Q: What does SevenNet-l3i5 (machine-learned potential) give for FePt5 (P-3m1)?
A: The incompressibility is 205 GPa.